monoclinic hafnium oxide, (In_Hf + In_Hf) complex, lowest-energy structure taken separately for each charge by DD-r2SCAN (remark: the pair may not be bound; not checked against measurements) => lowest principal value of the elastic dipole (positive if it expands the crystal) (charge -2, Fermi level at the valence band top) 6.2 eV, middle principal value of the elastic dipole (positive if it expands the crystal) (charge -2, Fermi level at the valence band top) 7.5 eV, highest principal value of the elastic dipole (positive if it expands the crystal) (charge -2, Fermi level at the valence band top) 16.5 eV
cubic Sc2O3 (Ia-3), Mg on Sc's site next to a vacancy of O, in its lowest form at each charge by HSE06 (remark: not checked against measurements) => lowest principal value of the elastic dipole (positive if it expands the crystal) (charge +1, Fermi level at the valence band top) -2.6 eV, middle principal value of the elastic dipole (positive if it expands the crystal) (charge +1, Fermi level at the valence band top) -0.1 eV, highest principal value of the elastic dipole (positive if it expands the crystal) (charge +1, Fermi level at the valence band top) 2.1 eV
monoclinic gallium oxide, (Ge_Ga + N_O) complex, lowest-energy structure taken separately for each charge by r²SCAN (remark: not checked against measurements) => lowest principal value of the elastic dipole (positive if it expands the crystal) (charge 0) -0.1 eV, middle principal value of the elastic dipole (positive if it expands the crystal) (charge 0) 0.3 eV, highest principal value of the elastic dipole (positive if it expands the crystal) (charge 0) 2.6 eV
3C-SiC (F-43m), Sc on Si's site, in its lowest form at each charge by DD-r2SCAN (remark: the spin is unsure; not checked against measurements) => lowest principal value of the elastic dipole (positive if it expands the crystal) (charge +1, Fermi level at the valence band top) 13.1 eV, middle principal value of the elastic dipole (positive if it expands the crystal) (charge +1, Fermi level at the valence band top) 13.3 eV, highest principal value of the elastic dipole (positive if it expands the crystal) (charge +1, Fermi level at the valence band top) 14.1 eV
AlN (aluminum nitride), (Ge_Al + Zn_Al) complex, lowest-energy structure taken separately for each charge by DD-r2SCAN (remark: not checked against measurements) => lowest principal value of the elastic dipole (positive if it expands the crystal) (charge 0) 4.7 eV, middle principal value of the elastic dipole (positive if it expands the crystal) (charge 0) 5.3 eV, highest principal value of the elastic dipole (positive if it expands the crystal) (charge 0) 6.3 eV
wurtzite GaN (P63mc), Cd on Ga's site next to Ge on Ga's site, in its lowest form at each charge by HSE06 (remark: not checked against measurements) => lowest principal value of the elastic dipole (positive if it expands the crystal) (charge +1, Fermi level at the valence band top) 6.8 eV, middle principal value of the elastic dipole (positive if it expands the crystal) (charge +1, Fermi level at the valence band top) 9.1 eV, highest principal value of the elastic dipole (positive if it expands the crystal) (charge +1, Fermi level at the valence band top) 12.4 eV
wurtzite ZnO (P63mc), Cu on Zn's site next to Sn on Zn's site, in its lowest form at each charge by HSE06 (remark: not checked against measurements) => lowest principal value of the elastic dipole (positive if it expands the crystal) (charge +2, Fermi level at the valence band top) 8.6 eV, middle principal value of the elastic dipole (positive if it expands the crystal) (charge +2, Fermi level at the valence band top) 11.5 eV, highest principal value of the elastic dipole (positive if it expands the crystal) (charge +2, Fermi level at the valence band top) 12.7 eV
Si (silicon), (Pt_Si + Zn_Si) complex, lowest-energy structure taken separately for each charge by r²SCAN => lowest principal value of the elastic dipole (positive if it expands the crystal) (charge 0) -4.0 eV, middle principal value of the elastic dipole (positive if it expands the crystal) (charge 0) 0.5 eV, highest principal value of the elastic dipole (positive if it expands the crystal) (charge 0) 0.5 eV